Computed values

Formula, Theory, Remark, Result
pseudomorphic Zn on 1L-WSe2, rev-vdW-DF2, the same calculation in r2SCAN+rVV10 missed its lab check on wetting, "differential formation energy per atom of monolayer 1, unstrained bulk metal reference (wetting if negative) 0.70 eV; formation energy per atom of monolayer 2 relative to the unstrained bulk metal 0.38 eV; formation energy per atom of monolayer 3 relative to the unstrained bulk metal 0.23 eV; surface energy change Δγ at 1 ML, with the film metal referenced to its bulk 1.18 J/m2; E_b(1 ML) = (E_slab + N E_atom − E_ML/slab)/N 0.41 eV"
Fe on Ag(100) in pseudomorphic registry, rev-vdW-DF2, the same calculation in r2SCAN+rVV10 missed its lab check on wetting, "differential formation energy per atom of monolayer 1, unstrained bulk metal reference (wetting if negative) 1.50 eV; formation energy per atom of monolayer 2 relative to the unstrained bulk metal -0.14 eV; formation energy per atom of monolayer 3 relative to the unstrained bulk metal 0.07 eV; surface energy change Δγ at 1 ML, with the film metal referenced to its bulk 2.85 J/m2; E_b(1 ML) = (E_slab + N E_atom − E_ML/slab)/N 3.53 eV; energy per atom to bury the first monolayer beneath the top substrate layer -0.54 eV"
epitaxial Rh film lattice-matched in plane to bare cubic TaN(100), r2SCAN+rVV10, "this method missed its lab check on wetting; depends on the slab's thickness, as the crystal is unstable; includes a change of the substrate itself; a soft, vacancy-free slab, unlike the real crystal; the slab's layers can slide, which moves energies by 0.2 eV", "differential formation energy per atom of monolayer 1, unstrained bulk metal reference (wetting if negative) 0.22 eV; surface energy change Δγ at 1 ML, with the film metal referenced to its bulk 0.36 J/m2; E_b(1 ML) = (E_slab + N E_atom − E_ML/slab)/N 5.57 eV"
Ir on V(110) in pseudomorphic registry, GGA-PBEsol, the same calculation in r2SCAN+rVV10 missed its lab check on wetting, "differential formation energy per atom of monolayer 1, unstrained bulk metal reference (wetting if negative) -0.56 eV; formation energy per atom of monolayer 2 relative to the unstrained bulk metal 0.65 eV; formation energy per atom of monolayer 3 relative to the unstrained bulk metal 0.46 eV; surface energy change Δγ at 1 ML, with the film metal referenced to its bulk -1.44 J/m2; E_b(1 ML) = (E_slab + N E_atom − E_ML/slab)/N 8.93 eV; energy per atom to bury the first monolayer beneath the top substrate layer 0.39 eV"
W on Al(111) in pseudomorphic registry, RPBE, the same calculation in r2SCAN+rVV10 missed its lab check on wetting, "differential formation energy per atom of monolayer 1, unstrained bulk metal reference (wetting if negative) 1.13 eV; formation energy per atom of monolayer 2 relative to the unstrained bulk metal 0.16 eV; formation energy per atom of monolayer 3 relative to the unstrained bulk metal 0.40 eV; surface energy change Δγ at 1 ML, with the film metal referenced to its bulk 2.53 J/m2; E_b(1 ML) = (E_slab + N E_atom − E_ML/slab)/N 6.53 eV; energy per atom to bury the first monolayer beneath the top substrate layer -0.98 eV"
pseudomorphic Au film on the bare MgO(100) surface, r2SCAN+rVV10, this method missed its lab check on wetting, "differential formation energy per atom of monolayer 1, unstrained bulk metal reference (wetting if negative) 1.10 eV; formation energy per atom of monolayer 2 relative to the unstrained bulk metal 0.01 eV; formation energy per atom of monolayer 3 relative to the unstrained bulk metal -0.03 eV; surface energy change Δγ at 1 ML, with the film metal referenced to its bulk 1.99 J/m2; E_b(1 ML) = (E_slab + N E_atom − E_ML/slab)/N 2.72 eV"
V on Ta(110) in pseudomorphic registry, GGA-PBEsol, the same calculation in r2SCAN+rVV10 missed its lab check on wetting, "differential formation energy per atom of monolayer 1, unstrained bulk metal reference (wetting if negative) 0.25 eV; formation energy per atom of monolayer 2 relative to the unstrained bulk metal 0.00 eV; formation energy per atom of monolayer 3 relative to the unstrained bulk metal 0.13 eV; surface energy change Δγ at 1 ML, with the film metal referenced to its bulk 0.53 J/m2; energy per atom to bury the first monolayer beneath the top substrate layer -0.11 eV"
pseudomorphic Nb on Pt(111), rev-vdW-DF2, the same calculation in r2SCAN+rVV10 missed its lab check on wetting, "differential formation energy per atom of monolayer 1, unstrained bulk metal reference (wetting if negative) -0.13 eV; formation energy per atom of monolayer 2 relative to the unstrained bulk metal 0.01 eV; formation energy per atom of monolayer 3 relative to the unstrained bulk metal 0.24 eV; surface energy change Δγ at 1 ML, with the film metal referenced to its bulk -0.32 J/m2; energy per atom to bury the first monolayer beneath the top substrate layer -1.35 eV"